First-principles data

Within DFT-r2SCAN, LaScGa in P4/nmm, no. 129 is found to have an average partial charge on lanthanum by Bader partitioning of 1.09 e, an average partial charge on scandium by Bader partitioning of 1.26 e and an average partial charge on gallium by Bader partitioning of -2.35 e.